Computed values

According to HSE, C_O in cubic In2O3 (charge +3, spin 1/2, about C1 symmetry, nucleus: In with 5 O at 2.11 to 2.18 Å, 3.32 Å from the atom with the most spin) (remark: this charge is never the stable one) has a NQCC of ¹¹⁵In of 136 MHz, an EFG asymmetry parameter η of 0.50, a spin-up minus spin-down electron count in the atom's Voronoi cell of 0.154 electrons, a spin-up minus spin-down s occupation in the atom's PAW sphere of 0.034 electrons, an integrated p spin density inside the atomic PAW sphere of 0.025 electrons and a Nd↑ − Nd↓ in the atom's PAW sphere of 0.011 electrons.
At the DD-PBE0 on HSE06 geometries level, Ir_Ga in InGaZnO4 (P2/m, monoclinic) (Ga and Zn ordered in rows, charge 0, spin 1, about Cs symmetry, nucleus: In with 6 O at 2.15 to 2.23 Å, 3.65 Å from the atom with the most spin, mean of 2 alike) shows a NQCC of ¹¹⁵In of 157 MHz and a spin-up minus spin-down electron count in the atom's Voronoi cell of 0.000 electrons.
At the r²SCAN on HSE06 geometries level, the (In_Ga + Be_Ga) complex in beta-Ga2O3 (charge 0, spin 1/2, on the Ga site with 4 O at a mean 1.84 Å and the Ga site with 6 O at a mean 2.00 Å, about C1 symmetry, nucleus: In with 6 O at 2.06 to 2.22 Å, part of the defect, 2.22 Å from the atom with the most spin) shows a NQCC of ¹¹⁵In of 177 MHz and a spin-up minus spin-down electron count in the atom's Voronoi cell of -0.005 electrons.
According to HSE, the (Li_i + In_Hf) complex in monoclinic HfO2 (charge +1, spin 1/2, about C1 symmetry, nucleus: In with 7 O at 2.11 to 2.46 Å and 1 Li at 2.36 Å, part of the defect, 4.44 Å from the atom with the most spin) has a NQCC of ¹¹⁵In of 180 MHz, an EFG asymmetry parameter η of 0.63, a spin-up minus spin-down electron count in the atom's Voronoi cell of 0.003 electrons, a spin-up minus spin-down s occupation in the atom's PAW sphere of -0.005 electrons and a Nd↑ − Nd↓ in the atom's PAW sphere of 0.008 electrons.
According to r²SCAN on HSE06 geometries, the (In_Sn + In_Sn) complex in rutile SnO2 (P42/mnm, tetragonal) (charge +1, spin 3/2, about C1 symmetry, nucleus: In with 6 O at 2.06 to 2.29 Å, part of the defect, 2.22 Å from the atom with the most spin) (remark: a lower, rearranged state exists; a state with opposed spins is lower; the ground state is unsure) has a NQCC of ¹¹⁵In of 144 MHz and a spin-up minus spin-down electron count in the atom's Voronoi cell of -0.009 electrons.